Task: estimate the PBEsol on HSE06 geometries result for Pt incorporated on the Al sublattice in AlN (charge -1, spin 1, about Cs symmetry, nucleus: Al with 4 N at 1.85 to 1.91 Å, 3.03 Å from the atom with the most spin) (remark: the isotropic part lacks core polarization).
Answer: isotropic hyperfine parameter a for ²⁷Al -3.27 MHz and ²⁷Al dipolar hyperfine coupling b (A_∥ = a_iso + 2b) 0.47 MHz